formula & system & functional & remark & initial-state Ga 1s binding-energy shift (relative to its element's mean in the defect-free film) [eV] & initial-state Ga 1s binding-energy shift (relative to the same atom without the defect) [eV] \\
\hline
amorphous In-Ga-Zn oxide (In:Ga:Zn = 3:2:1) & Ga atom (bonded to 4 O; 3.14 Å from the defect) at an O vacancy (charge 0; the missing O was bonded to 1 In and 2 Ga; nearest metals In at 1.7 Å, Ga at 1.8 Å, Ga at 2.6 Å, Ga at 3.1 Å and In at 3.8 Å) & r2SCAN & not checked against measurements; a learned potential made the glass; with the core hole its sign may differ & -0.49 & -0.10 \\
glassy Ga2O3 & Ga atom (bonded to 6 O; 3.82 Å from the defect) at an O vacancy holding one H (charge +1; as H on metal; the missing O was bonded to 3 Ga; nearest metals Ga at 1.7 Å, Ga at 1.9 Å, Ga at 2.8 Å, Ga at 2.9 Å and Ga at 3.2 Å) & r2SCAN & not checked against measurements; a learned potential made the glass; without the cell's charged background, about 0.2 eV higher per unit of positive charge; with the core hole its sign may differ & -0.62 & -0.01 \\
amorphous indium gallium oxide with an atomic In:Ga ratio of 2:1 & Ga atom (bonded to 5 O; 3.19 Å from the defect) at interstitial H (charge -1; as a hydroxyl; nearest metals In at 2.4 Å, In at 2.5 Å, In at 2.5 Å, In at 2.9 Å and Ga at 3.2 Å) & r2SCAN & not checked against measurements; a learned potential made the glass; it may ionize in a larger cell; metals trap two of the electrons, and in HSE06 such forms are almost never as stable as charge +1; includes a lasting rearrangement of the glass; without the cell's charged background, about 0.2 eV higher per unit of positive charge; with the core hole its sign may differ & -0.15 & 0.00 \\
In-Ga-Zn oxide (amorphous, 1:3:6 metal atomic ratio) & Ga atom (bonded to 4 O and 1 H; to 4 O without the defect; 1.90 Å from the defect) at an O vacancy with one H 4.0 Å away (charge -1; as H on metal; the missing O was bonded to 2 Ga and 2 Zn; the metals nearest to the vacant site are Ga at 1.3 Å, Zn at 1.8 Å, Zn at 2.0 Å, Zn at 3.1 Å and Ga at 3.6 Å) & r2SCAN & not checked against measurements; a learned potential made the glass; metals trap two of the electrons, and in HSE06 such forms are almost never as stable as charge +1; includes a lasting rearrangement of the glass; without the cell's charged background, about 0.2 eV higher per unit of positive charge; with the core hole its sign may differ & -0.34 & -0.05 \\
amorphous indium gallium oxide with an atomic In:Ga ratio of 3:1 & Ga atom (bonded to 4 O; 3.77 Å from the defect) at an O vacancy (charge +2; the missing O was bonded to 3 In and 1 Ga; nearest metals In at 2.1 Å, Ga at 2.4 Å, In at 2.5 Å, In at 2.7 Å and Ga at 3.3 Å) & r2SCAN & not checked against measurements; a learned potential made the glass; without the cell's charged background, about 0.2 eV higher per unit of positive charge; with the core hole its sign may differ & 0.15 & 0.04 \\
amorphous Ga-Zn oxide (Ga:Zn = 1:2) & Ga atom (bonded to 4 O; 3.67 Å from the defect) at interstitial H (charge -1; as H on metal; nearest metals Zn at 1.6 Å, Zn at 1.7 Å, Ga at 2.5 Å, Zn at 2.9 Å and Zn at 2.9 Å) & r2SCAN & not checked against measurements; a learned potential made the glass; usually not the lowest form at this charge; includes a lasting rearrangement of the glass; without the cell's charged background, about 0.2 eV higher per unit of positive charge; with the core hole its sign may differ & -0.06 & 0.03 \\
In-Ga-Zn oxide (amorphous, 2:1:3 metal atomic ratio) & Ga atom (bonded to 5 O; to 4 O without the defect; 3.41 Å from the defect) at interstitial H (charge -1; as a hydroxyl; nearest metals Zn at 2.4 Å, Ga at 2.5 Å, Ga at 2.5 Å, Ga at 2.6 Å and Zn at 3.3 Å) & r2SCAN & not checked against measurements; a learned potential made the glass; metals trap two of the electrons, and in HSE06 such forms are almost never as stable as charge +1; includes a lasting rearrangement of the glass; without the cell's charged background, about 0.2 eV higher per unit of positive charge; with the core hole its sign may differ & 0.08 & -0.25 \\
amorphous gallium zinc oxide with an atomic Ga:Zn ratio of 2:1 & Ga atom (bonded to 4 O; 3.21 Å from the defect) at an O vacancy holding one H (charge -1; as H on metal; the missing O was bonded to 2 Ga and 1 Zn; nearest metals Ga at 1.4 Å, Zn at 1.8 Å, Ga at 2.2 Å, Ga at 3.1 Å and Ga at 3.2 Å) & r2SCAN & not checked against measurements; a learned potential made the glass; metals trap two of the electrons; without the cell's charged background, about 0.2 eV higher per unit of positive charge; with the core hole its sign may differ & 0.48 & -0.10 \\
In-Ga-Zn oxide (amorphous, 1:2:1 metal atomic ratio) & Ga atom (bonded to 4 O; 3.00 Å from the defect) at an O vacancy holding one H (charge -1; as H on metal; the missing O was bonded to 1 In, 1 Ga and 1 Zn; nearest metals Zn at 1.7 Å, Ga at 1.9 Å, In at 2.6 Å, Ga at 3.0 Å and Ga at 3.4 Å) & r2SCAN & not checked against measurements; a learned potential made the glass; it may ionize in a larger cell; metals trap two of the electrons, and in HSE06 such forms are almost never as stable as charge +1; without the cell's charged background, about 0.2 eV higher per unit of positive charge; with the core hole its sign may differ & -0.25 & -0.07 \\
In-Ga-Zn oxide (amorphous, 3:1:1 metal atomic ratio) & Ga atom (bonded to 5 O; 3.67 Å from the defect) at an O vacancy with one H 3.6 Å away (charge -1; as H on metal; the missing O was bonded to 3 In; the metals nearest to the vacant site are Ga at 1.7 Å, In at 1.7 Å, In at 2.3 Å, In at 3.1 Å and In at 3.1 Å) & r2SCAN & not checked against measurements; a learned potential made the glass; it may ionize in a larger cell; metals trap two of the electrons, and in HSE06 such forms are almost never as stable as charge +1; without the cell's charged background, about 0.2 eV higher per unit of positive charge; with the core hole its sign may differ & 0.11 & 0.02 \\
amorphous In-Ga-Zn oxide (In:Ga:Zn = 2:1:1) & Ga atom (bonded to 5 O; 3.46 Å from the defect) at an O vacancy (charge +2; the missing O was bonded to 2 In and 1 Ga; nearest metals In at 2.0 Å, In at 2.3 Å, Ga at 2.5 Å, In at 3.1 Å and In at 3.4 Å) & r2SCAN & not checked against measurements; a learned potential made the glass; includes a lasting rearrangement of the glass; without the cell's charged background, about 0.2 eV higher per unit of positive charge; with the core hole its sign may differ & 0.32 & 0.01 \\
amorphous indium gallium oxide with an atomic In:Ga ratio of 1:1 & Ga atom (bonded to 4 O; to 5 O without the defect; 2.74 Å from the defect) at an O vacancy holding one H (charge -1; as H on metal; the missing O was bonded to 1 In and 3 Ga; nearest metals In at 1.5 Å, Ga at 1.7 Å, Ga at 2.1 Å, Ga at 2.7 Å and Ga at 3.0 Å) & r2SCAN & not checked against measurements; a learned potential made the glass; metals trap two of the electrons, and in HSE06 such forms are almost never as stable as charge +1; includes a lasting rearrangement of the glass; without the cell's charged background, about 0.2 eV higher per unit of positive charge; with the core hole its sign may differ & 0.14 & 0.02 \\